Simulation summary

Formula  Space group  Case  Theory  Remark  Result
thoreaulite (Ta<sub>2</sub>SnO<sub>6</sub>)  -  +2% [010] uniaxial strain  hybrid DFT (HSE06)  -  length of lattice vector a 17.17 Å; b 4.963 Å; lattice constant c 5.524 Å; ρ 8.136 g/cm^3; average nearest-neighbor distance 1.932 Å; shortest Ta–neighbor distance in the first coordination shell 1.865 Å
Cr1 Ir2 Ni9  P4/mmm  -  DFT (r2SCAN)  -  ρ 11.59 g/cm^3; average nearest-neighbor distance 2.528 Å; length of lattice vector a 3.581 Å; lattice constant c 10.77 Å; average nearest-neighbor distance at the 12-coordinate Ir site 2.538 Å
Mo2Ru3  P3m1  at 12 GPa  DFT (r2SCAN)  -  mean density of states in a window of roughly ±0.2 eV centred on E<sub>F</sub> 0.841 states/eV per atom
CaSe2O5  C2/c  -  MACE-MPA-0+D3(BJ) (machine-learned potential)  -  enthalpy of formation -1.69 eV/atom
NaHSe  P4/nmm  -  HSE06+D3  doubtful: two programs disagree under rev-vdW-DF2  lattice constant c 4.228 Å
Cd1 Ir3 La2 Si4  P-4m2  P = 1.5 GPa  PET-OMat-S (machine-learned potential)  -  atomic volume 18.5 A^3/atom
Rb1 Sc2 Se4 Tl1  P-6m2  -  SevenNet-0 (machine-learned potential)  -  isotropic shear modulus μ (Hill approximation) 18.10 GPa; VRH Young's modulus 47.08 GPa; C<sub>11</sub> 62.97 GPa; C<sub>12</sub> 25.95 GPa; C<sub>13</sub> 26.39 GPa; C<sub>33</sub> 70.46 GPa
LaCdPS  R-3m  -  BEEF-vdW  -  enthalpy of formation -1.23 eV/atom
Sn3Ge2Si7  P3m1  -1% biaxial strain in the (11-20) plane  HISS+SOC  -  theoretical band-gap energy 0.78 eV
Be3 Hg1 S3 Te1  R3m  -  SOGGA  -  atomic volume 18.1 A^3/atom
Al2 As3 In2 N1  P-4m2  -  SevenNet-l3i5 (machine-learned potential)  -  enthalpy of formation -0.21 eV/atom
Co1 Ni2 Si4 V2  P3m1  -  PET-OMat-S (machine-learned potential)  -  frequency of the lowest Γ-point optical mode (negative values denote imaginary frequencies) 106.2 1/cm